DFT results

* Ta₇NbN₄ (P3m1), neutral vacancy on the Ta sublattice (site 5 of 7), 48-atom supercell, referenced to the pure elements: r²SCAN energy of formation 2.30 eV
* Sc₃PdAg₃O₈ (C2/m), neutral Sc on the Ag site (site 2 of 2), 30 atoms/cell: HSE06 (remark: doubtful) calculated largest energy gap near the Fermi level 0.636 eV
* Ag₄SSe (P4mm): BEEF-vdW calculated largest energy gap near the Fermi level 1.289 eV, calculated E_LUMO − E_HOMO 1.289 eV
* InAl2P2As (Cm): HSE06 (remark: doubtful) effective mass of electrons 0.33 mₑ
* Ca₂Ag₃AuSi₂S₈ (P2): SCAN+rVV10 effective mass of electrons 0.63 mₑ
* MgHOF (Pnma), Se incorporated on the O sublattice, 1 in every 8 substituted: SCAN (remark: doubtful: it includes the strain energy of another functional's geometry) substitutional energy 5.47 eV
* Zr₂Ni₂Au (P4/mbm), (101) facet, 10.4-Å-thick slab: GGA-PBEsol DOS within ~0.2 eV of EF 0.782 states/eV per atom
* Ga₂SiO₅ (Cmcm), Ni incorporated on the Ga sublattice, with 25% nickel: r²SCAN total spin magnetic moment of the cell 1 μB, highest spin moment of any atom 0.850 μB